Simulation summary

Calculations on the F-O pair (F off-centre on a vacant Ru site and interstitial O) in RuAl (Pm-3m) (CsCl type structure, 108-site supercell, 2.90 Å apart, sharing no host neighbours, F beside 2 Al, O beside 2 Al) with r2SCAN meta-GGA yield a shortest O-Al distance of 1.78 Å.